Computed values

Q: What does HSE06 give for Mo1 Ni1 Ru2 (P-6m2, #187) (under 4.5 GPa)?
A: The cell volume per atom is 13.0 Å³ per atom.

Task: estimate the HSE06 result for Ag1 Cu1 La2 Lu4 (I4mm, #107).
Answer: cell volume per atom 28.6 Å³ per atom